r2SCAN+U run on monoclinic CeAsO3 (space group P21/m) finished: elastic tensor component C44 = 10.9 GPa, elastic tensor component C55 = 58.5 GPa, elastic tensor component C66 = 42.8 GPa, elastic tensor component C15 = 12.3 GPa, elastic tensor component C25 = 6.5 GPa, elastic tensor component C35 = 13.0 GPa
r2SCAN meta-GGA run on monoclinic PtIn intermetallic (space group C2/m) finished: elastic tensor component C46 = 3.1 GPa
r2SCAN meta-GGA run on Ga2TiO5 (space group P21) finished: elastic tensor component C46 = -12.1 GPa
r2SCAN meta-GGA run on cubic LaMgRh4 intermetallic (space group F-43m) finished: elastic tensor component C11 = 188 GPa, elastic tensor component C12 = 132 GPa, elastic tensor component C44 = 51.4 GPa